formula; case; functional; C-H distance in the transition state (breaking bond) [Å]; H-O distance in the transition state (forming bond) [Å]; magnitude of the transition state's imaginary frequency (rigid slab) [cm-1]; net Bader charge on the adsorbate in the transition state [e]; zero-point correction to the forward barrier [eV]
reaction Ir(CH2CHCHCH2)(Cp)* + O* → Ir(CH2CHCCH2)(Cp)* + OH* on Ir(211) precovered with 7.7 O per nm²; A = 1.82 nm²; rev-vdW-DF2; 1.43; 1.18; 1372; -0.08; -0.22